Simulation summary

## InLaS₂ in R3̄m, #166
B1WC results
calculated band gap: 2.04 eV

## Ge2H4O2SSe in Pc, at 4 GPa
LDA results
calculated band gap: 2.09 eV

## C₆H₄F₈N₂O₆ in P1̄, #2
HSE06+D3 results
calculated band gap: 6.37 eV

## Sn₃Si₃C₈ in R3m, #160, at 6 GPa
LAK results
calculated band gap: 0.00 eV